Computed values

Ru₄NiAl₄Ge in Cm, No. 8
functional: HSE12
density of states N(E) averaged over approximately E_F ± 0.4 eV: 0.176 states/eV per atom

K₃BiAs₆Se₁₂ in P3̄, No. 147, neutral Se self-interstitial, 44-atom simulation cell, with respect to the elemental phases
functional: AM05
remark: doubtful: it includes the strain energy of another functional's geometry
formation enthalpy: 0.62 eV

In₆GaP₄As₃ in P1, No. 1
functional: r2SCAN
unit-cell edge length a: 4.183 Å
lattice constant b: 5.928 Å
lattice parameter c: 15.13 Å

wurtzite-derived Mg₂SbN₃, (100) face, 10.3 Å thin film
functional: PBEsol
ionization potential: 4.95 eV